{"formula": "interstitial F in amorphous InGaZnO4 (cooled at 270 K/ps)", "case": "charge -1, as a fluoride ion, with F bonded to In at 2.09 Å, Zn at 2.14 Å, In at 2.35 Å", "xc": "r²SCAN", "remark": "a learned potential made the glass", "largest harmonic vibrational wavenumber with only the defect atoms free to move [cm⁻¹]": 434, "Bader effective charge of that F [e]": -0.80}
{"formula": "LaF3(0001)", "case": "ligand transfer F* + Si(CH3)4 → CH3* + SiF(CH3)3, which hands CH3 to a top La atom (originally bonded to 9 F), 1.33 nm² cell", "xc": "r²SCAN+rVV10", "remark": "this method missed its lab check on barriers; includes a rearrangement after desorption", "effective barrier including desorption, defined as the largest rise from any state to a later state [eV]": 2.11}
{"formula": "α-Al2O3 (surface orientation (0001), no adsorbates)", "case": "ordered monolayer of the carboxylic acid C11H5F17O2 (R-COOH → RCOO* + H*, R = 1H,1H,2H,2H-perfluorodecyl, H* on a surface anion), 3.41 molecules per square nanometre, with 2 in the computational cell", "xc": "rev-vdW-DF2", "remark": "this kind of calculation missed its lab check; includes a rearrangement of the surface", "monolayer thickness (top atom of the uncoated surface to top atom of the molecules, excluding H) [Å]": 14.7}
{"formula": "methylated amorphous SiO2 (a model of SiOCH), with 2.8 Si-CH3 and 1.4 OH per nm², carrying the product of O-H* + Ru(cymene)(chd) → O-Ru(cymene)(chd·H)*", "case": "reaction Ru(cymene)(chd·H)* + H2 → RuH(cymene)* + chd·H2, 1.45 nm² cell", "xc": "r²SCAN+rVV10", "remark": "not checked against measurements; one patch of a glass that a learned potential made; the slab may have a lower form", "ΔE, separated reactants → adsorbed products [eV]": 0.02, "reaction energy to the fully separated products, referenced to the separated reactants [eV]": 0.48, "desorption energy E_des of the gas-phase product [eV]": 0.46}